Calculated properties

Calculations on the 193Ir Mössbauer effect in Rb₂K₂IrO₄ in C2/m with r2SCAN meta-GGA yield a Mössbauer quadrupole splitting of iridium of 8.40 mm/s, an electric field gradient V_zz at Ir of 54.5 ×10²¹ V/m² and an Ir quadrupolar asymmetry parameter η_Q of 0.01. Calculations on MgSe₂O₇ in P1̄ (at 300 K) with r2SCAN meta-GGA yield a phonon frequency below which 50% of the heat is carried of 49 1/cm and a phonon frequency below which 90% of the heat is carried of 228 1/cm. Calculations on W₂RhPt₆ in C2/m with r2SCAN meta-GGA yield a W quadrupolar asymmetry parameter η_Q of 0.98. Calculations on NbV3Ru4 in P4/mmm with r2SCAN meta-GGA yield an E above hull of 21 meV per atom. Calculations on Rh₂CrSn in I4/mmm with r2SCAN+SOC yield a m_orb(Cr) for M ∥ c of 0.004 μ_B and a m_orb(Cr) for M ∥ a of 0.016 μ_B. Calculations on Cs₃Er₃US₈ in R3̄m with r2SCAN+rVV10 yield an absolute local spin moment on U with SOC included and 4f moments omitted of 1.77 μ_B. With r2SCAN meta-GGA, we obtain for TiAgAu₂ in P4/mmm an electric field gradient V_zz at Au of -3.89 ×10²¹ V/m², an Au quadrupolar asymmetry parameter η_Q of 0.00, a size of the Au NMR quadrupolar coupling C_Q of 51.4 MHz and a highest-frequency Au NQR line of 25.7 MHz. With r2SCAN meta-GGA, we obtain for the 189Os Mössbauer effect in FrOsF₆ in R3̄ an Os Mössbauer quadrupole coupling constant e²qQ of -1.10 mm/s, an electric field gradient V_zz at Os of -1.55 ×10²¹ V/m² and an Os quadrupolar asymmetry parameter η_Q of 0.00. With r2SCAN+SOC, we obtain for Ca₃V₂Cu₂P₄ in P3̄m1 a magnetocrystalline anisotropy constant of -0.040 MJ/m³ and a magnetic anisotropy ΔE of -0.025 meV per magnetic atom. Calculations on chromium on the zinc site in wurtzite ZnO in P6₃mc with r2SCAN with HSE06 band edges (remark: further charges may be stable) yield a photoluminescence linewidth at 300 K for recombination of a valence-band hole with the defect in charge state +1 of 0.63 eV. Calculations on Np(HPO₃)₂ in P3̄m1 with r2SCAN+rVV10 yield a Np atomic magnetic moment μ(Np) of 2.60 μ_B. Calculations on a niobium antisite on the lead site in Pb₂NbO₂(SeO₃)₂Cl in P2₁ (site 2a at 0.31 0.45 0.52, in the growth that favours it most) with r2SCAN with HSE06 band edges (remark: further charges may be stable) yield a defect formation energy at mid-gap of 2.61 eV. Calculations on the 193Ir Mössbauer spectrum of RhIrO4 in I41md with r2SCAN meta-GGA yield a Mössbauer quadrupole splitting of iridium of -3.15 mm/s, an electric field gradient V_zz at Ir of -20.4 ×10²¹ V/m² and an Ir quadrupolar asymmetry parameter η_Q of 0.12. With r2SCAN+rVV10, we obtain for PuNI in P4/nmm a cohesive energy (E_coh) of 4.89 eV per atom and a density ρ of 8.98 g/cm3. Calculations on AcIrZn in P6₃/mmc with r2SCAN meta-GGA yield a lowest plasmon energy of 9.59 eV and a hyperbolic bandwidth of 0.00 eV. With r2SCAN meta-GGA, we obtain for the 197Au Mössbauer effect in Pd₄AuSn in C2/m a Mössbauer quadrupole splitting of gold of 1.29 mm/s, an electric field gradient V_zz at Au of 12.1 ×10²¹ V/m² and an Au quadrupolar asymmetry parameter η_Q of 0.16.